Simulation summary

Crystal  Space group  System  Theory  Result
trigonal SnGe5Si2  P3m1  neutral v_Sn, pure-element reservoirs, 32-atom supercell  PBEsol  formation energy E_f 1.48 eV
rhombohedral TiZrC2  R-3m  -  PET-OMAD-S (machine-learned potential)  volume 11.3 Å3/atom
Na2HgSI  P4/mmm  -  PET-OMAD-S (machine-learned potential)  volume 29.6 Å3/atom
(100)-oriented monoclinic GaTi2SeS2 surface  C2  3.5 Å thick film  PBEsol  average DOS within approximately ±0.2 eV of the Fermi level 0.769 states/eV per atom
monoclinic Al5GaAs6  Cm  -  PET-OMat-S (machine-learned potential)  volume 23.6 Å3/atom
InAl3Ga2N6  Cm  Eu substituting for In, 1 in 4  PBEsol  net spin magnetization integrated over the cell 6 μB; maximum local spin moment 5.892 μB
(001)-oriented monoclinic Ge2Si surface  C2/c  H-capped slab of thickness 16.2 Å  r²SCAN  EA 3.53 eV
monoclinic Al3GaN4  Pm  neutral Al_Ga, 32-atom supercell  PBE  mean radial displacement of the defect's first coordination shell (positive outward) -0.055 Å; largest displacement magnitude among host-lattice atoms 0.061 Å